When the (10-10) surface of Ti2TaZn6 intermetallic (P6/mmm, no. 191) (thickness t = 12.6 Å) is calculated with r2SCAN+SOC, the specific surface energy is 1.79 J/m2. When the (11-20) surface of NiNbP2 (nickel niobium phosphide) (P63/mmc, no. 194) (thickness t = 8.4 Å) is calculated with r2SCAN+rVV10, the specific surface energy is 2.28 J/m2. We ran MACE-MPA-0 (machine-learned potential) on the (110) surface of MgLaSi2 (I41/amd) (4.5 Å film) and found that its specific surface energy is 1.02 J/m2. We ran PET-OMat-S (machine-learned potential) on the (100) surface of C38-type MnAlGe (thickness t = 5.8 Å) and found that its specific surface energy is 1.35 J/m2. When the (11-20) surface of CaAlSiH (P3m1, no. 156) (thickness t = 6.2 Å) is calculated with PET-MAD-S 1.6 (machine-learned potential), the specific surface energy is 1.07 J/m2. When the (100) surface of CsCu2Cl2I (P21/m, no. 11) (thickness t = 21.2 Å) is calculated with HSE12s (remark: doubtful: it includes the strain energy of another functional's geometry), the specific surface energy is 0.11 J/m2. We ran r2SCAN+SOC on the (110) surface of BaWN3 (C2/m) (14.9 Å film) (remark: doubtful: it includes the strain energy of another functional's geometry) and found that its specific surface energy is 0.65 J/m2. When the (100) surface of CaAg2Sn intermetallic (Pmmn, no. 59) (thickness t = 12.2 Å) is calculated with hybrid DFT (HSE06) (remark: doubtful: it includes the strain energy of another functional's geometry), the specific surface energy is 0.69 J/m2.